| Compound | Symmetry | System | Theory | Result |
|---|---|---|---|---|
| AgNaO$_{2}$ | C2/m | +4.5% shear, axes [010] and [100] | HSE06@PBE | computed smallest direct gap 2.692 eV |
| AlIn$_{4}$As$_{2}$Sb$_{3}$ | R3m | - | PBE | volume 32.4 Å³/atom |